| Crystal | Space group | Method | Density of electronic states g(E) within roughly 0.4 eV on either side of the Fermi level [states/eV per atom] |
|---|---|---|---|
| K₂Pb₇ | P3̄m1, no. 164 | DFT (r2SCAN) | 0.481 |